First-principles data

When a Nb atom occupying a Ta lattice site (Nb_{Ta}) (site 1 of 2) in TaSiC₂ (#156) (1 out of 8) is calculated with vdW-DF-cx (remark: doubtful: it includes the strain energy of another functional's geometry), the energy of substitution is 0.10 eV.
When a Ga atom occupying a Cd lattice site (Ga_{Cd}) (next to 1 S and 3 Se) in HgCd₂S₂Se (#156) (1 out of 8) is calculated with SevenNet-l3i5 (machine-learned potential), the energy of substitution is -0.12 eV.
When a Pd atom occupying a Cu lattice site (Pd_{Cu}) in LaCu₂In (#225) (1 out of 16) is calculated with DFT-PBE (remark: doubtful: it includes the strain energy of another functional's geometry), the energy of substitution is -0.68 eV.
We ran PW91 on a Zn atom occupying an Al lattice site (Zn_{Al}) (next to 4 P) in ordered AlP₀.₅As₀.₅ (#115) (1 out of 16) (remark: doubtful: it includes the strain energy of another functional's geometry) and found that its energy of substitution is 1.50 eV.
We ran SevenNet-0 (machine-learned potential) on a Lu atom occupying an Y lattice site (Lu_{Y}) in Be₂YTaSi₂ (#164) (1 out of 4) and found that its energy of substitution is 0.15 eV.
When Sb substituting for Mo in WMoSSe3 (P3m1) (1 in 4) is calculated with vdW-DF-C09 (remark: doubtful: it includes the strain energy of another functional's geometry), the energy of substitution is 4.81 eV.
We ran WC on Si at a substitutional site (Si_{Ge}) in hexagonal-diamond Ge (#194) (1 out of 36) (remark: doubtful: it includes the strain energy of another functional's geometry) and found that its energy of substitution is 0.07 eV.
We ran DFT (r2SCAN) on a C atom occupying a N lattice site (C_{N}) in rock-salt HfN (#225) (1 out of 16) (remark: doubtful: it includes the strain energy of another functional's geometry) and found that its energy of substitution is 1.07 eV.
When a Nb atom occupying a Ta lattice site (Nb_{Ta}) in TaWS₄ (#164) (1 out of 6) is calculated with DFT-PBE (remark: doubtful: it includes the strain energy of another functional's geometry), the energy of substitution is 0.09 eV.
We ran PET-OMat-S (machine-learned potential) on a Sn atom occupying an Al lattice site (Sn_{Al}) (site 3 of 3) in ordered In₀.₅Al₁.₅O₃ (#146) (1 out of 12) and found that its energy of substitution is 5.48 eV.
We ran rev-vdW-DF2 on a Ge atom occupying a Sb lattice site (Ge_{Sb}) in paraelectric SbSI (1 out of 8) and found that its energy of substitution is 0.83 eV.
When Br substituting for Se (next to 3 Ge) in GeSb2Se4 (R3m) (1 in 16) is calculated with DFT (LDA), the energy of substitution is -0.42 eV.
We ran PET-OMat-S (machine-learned potential) on a B atom occupying a C lattice site (B_{C}) in TiNbC₂ (#166) (1 out of 14) and found that its energy of substitution is 0.36 eV.
We ran MACE-MPA-0+D3(BJ) (machine-learned potential) on a Bi atom occupying a Sn lattice site (Bi_{Sn}) in tetragonal BaSnF₄ (1 out of 4) and found that its energy of substitution is 0.95 eV.
We ran DFT-PBE on an As atom occupying a N lattice site (As_{N}) (next to 1 Al and 3 Ga) in ordered Ga₀.₅Al₀.₅N (#31) (1 out of 16) (remark: doubtful: it includes the strain energy of another functional's geometry) and found that its energy of substitution is 3.66 eV.
When Zn substituting for Al (site 2 of 5) in WMoAl10 (P312) (1 in 30) is calculated with DFT-PBEsol, the energy of substitution is 0.60 eV.
We ran SevenNet-l3i5 (machine-learned potential) on Cl substituting for S in WSTe (P-6m2) (1 in 8) (remark: doubtful: it includes the strain energy of another functional's geometry) and found that its energy of substitution is 0.42 eV.
When a Sb atom occupying a Ge lattice site (Sb_{Ge}) (site 6 of 7) in ordered Sn₀.₁₂₅Ge₀.₈₇₅ (#160) (1 out of 28) is calculated with DFT-PBEsol, the energy of substitution is 0.62 eV.
When a Te atom occupying a P lattice site (Te_{P}) in YAlPAs (#25) (1 out of 8) is calculated with DFT (LDA) (remark: doubtful: it includes the strain energy of another functional's geometry), the energy of substitution is 0.13 eV.
When Zn substituting for Al in zinc-blende AlP (F-43m) (1 in 16) is calculated with DFT-PBEsol (remark: doubtful: it includes the strain energy of another functional's geometry), the energy of substitution is 1.54 eV.
We ran DFT (r2SCAN) on an In atom occupying a Cd lattice site (In_{Cd}) (site 4 of 4) in Cd₂HgTe₃ (#6) (1 out of 8) and found that its energy of substitution is 0.77 eV.
We ran MACE-MPA-0 (machine-learned potential) on Ba substituting for Y in YScInN3 (Imm2) (1 in 5) and found that its energy of substitution is 5.16 eV.
When a Sb atom occupying a Sn lattice site (Sb_{Sn}) in ordered Sn₀.₂₅Si₀.₇₅ (#160) (1 out of 7) is calculated with DFT-PBEsol, the energy of substitution is 0.42 eV.
We ran PBE+D3 on a Si atom occupying an As lattice site (Si_{As}) (site 2 of 3) in ordered CaBe₂As₁.₅P₀.₅ (#1) (1 out of 15) (remark: doubtful: it includes the strain energy of another functional's geometry) and found that its energy of substitution is 1.81 eV.